{"compound": "pyrite titanium(IV) oxide", "method": "r2SCAN+D3(BJ)-ATM", "highest zone-centre vibration of the computed cell [cm⁻¹]": 691.3}
{"compound": "Ga2BiSb", "space_group": "No. 115", "method": "optB88-vdW", "remark": "doubtful: the pseudopotential, basis or grid may have caused an error", "highest zone-centre vibration of the computed cell [cm⁻¹]": 196.2}
{"compound": "KLi3O2", "space_group": "Pn-3m", "method": "MACE-MPA-0 (machine-learned potential)", "highest zone-centre vibration of the computed cell [cm⁻¹]": 526.3}
{"compound": "silver gallium disulfide", "space_group": "No. 156", "method": "PET-OMat-S (machine-learned potential)", "highest zone-centre vibration of the computed cell [cm⁻¹]": 346.3}
{"compound": "NbNiGa", "space_group": "No. 216", "method": "SevenNet-l3i5 (machine-learned potential)", "highest zone-centre vibration of the computed cell [cm⁻¹]": 249.1}
{"compound": "Ga3PO7", "space_group": "R3m", "method": "r2SCAN", "highest zone-centre vibration of the computed cell [cm⁻¹]": 1137}
{"compound": "Cs6B2S5O", "space_group": "Pm", "method": "r2SCAN", "highest zone-centre vibration of the computed cell [cm⁻¹]": 1309, "energy of mixing from Cs3BO3 and Cs3BS3 in the P63/m structure [meV/atom]": 0.585}
{"compound": "RbCs4F5", "space_group": "No. 12", "method": "r2SCAN", "highest zone-centre vibration of the computed cell [cm⁻¹]": 208.4}
{"compound": "Mg3MnO4", "space_group": "Pm-3m", "method": "LDA", "highest zone-centre vibration of the computed cell [cm⁻¹]": 553.3, "largest spin moment on one atom [μB]": 3.993}
{"compound": "AlIn3N4", "space_group": "No. 215", "method": "r2SCAN", "highest zone-centre vibration of the computed cell [cm⁻¹]": 646.8, "energy of mixing from AlN and InN in the F-43m structure [meV/atom]": 37.47}
{"compound": "Nb3Se", "space_group": "No. 223", "method": "r2SCAN", "highest zone-centre vibration of the computed cell [cm⁻¹]": 267.7, "Poisson's ratio (Hill average)": 0.299, "longitudinal speed of sound in a polycrystal [km/s]": 5.570, "transverse speed of sound in a polycrystal [km/s]": 2.985, "elastic Debye temperature [K]": 385.9}
{"compound": "Rb2AsPSe6", "space_group": "No. 44", "method": "PBEsol", "highest zone-centre vibration of the computed cell [cm⁻¹]": 487.9}
{"compound": "dilanthanum triselenide", "space_group": "No. 62", "method": "HSE06", "highest zone-centre vibration of the computed cell [cm⁻¹]": 204.9}
{"compound": "MgO2", "space_group": "Pnnm", "method": "CAM-B3LYP", "highest zone-centre vibration of the computed cell [cm⁻¹]": 1006}
{"compound": "rock-salt PbSe", "space_group": "Fm-3m", "method": "HSE06", "highest zone-centre vibration of the computed cell [cm⁻¹]": 150.1}
{"compound": "BaSrI2Cl2", "space_group": "No. 160", "method": "SevenNet-l3i5 (machine-learned potential)", "highest zone-centre vibration of the computed cell [cm⁻¹]": 144.0}
{"compound": "HfTeHBr", "space_group": "Cm", "method": "rVV10", "highest zone-centre vibration of the computed cell [cm⁻¹]": 1050}
{"compound": "elemental selenium", "space_group": "No. 63", "method": "vdW-DF", "highest zone-centre vibration of the computed cell [cm⁻¹]": 347.2}
{"compound": "InGaAs2", "space_group": "No. 8", "method": "PET-OMat-S (machine-learned potential)", "highest zone-centre vibration of the computed cell [cm⁻¹]": 241.2, "energy of mixing from InAs and GaAs in the P63mc structure [meV/atom]": 7.833}
{"compound": "Ga4PNAs2", "space_group": "No. 6", "method": "PBEsol", "highest zone-centre vibration of the computed cell [cm⁻¹]": 549.1, "energy of mixing from Ga2NAs and Ga2PAs in the Pmc21 structure [meV/atom]": 49.53}
{"compound": "AgGaBr4", "space_group": "C2", "method": "r2SCAN", "highest zone-centre vibration of the computed cell [cm⁻¹]": 276.7}
{"compound": "InCl2Br", "space_group": "No. 8", "method": "PET-OMat-S+D3(BJ) (machine-learned potential)", "highest zone-centre vibration of the computed cell [cm⁻¹]": 260.8}
{"compound": "ZnGaSbS", "space_group": "Cm", "method": "PBEsol", "highest zone-centre vibration of the computed cell [cm⁻¹]": 308.3}
{"compound": "Sr3GeO", "space_group": "No. 74", "method": "MACE-MPA-0+D3(BJ) (machine-learned potential)", "highest zone-centre vibration of the computed cell [cm⁻¹]": 333.7}